Computed values

## Sc5Co4Cu (space group P4/mmm), (110) surface, 6.5 Å film
HSE results
remark: doubtful: it includes the strain energy of another functional's geometry
surface energy: 1.9 J/m²

## WMo3C4 (space group Pmn21)
PET-OMAD-S (machine-learned potential) results
enthalpy of formation: -0.2 eV per atom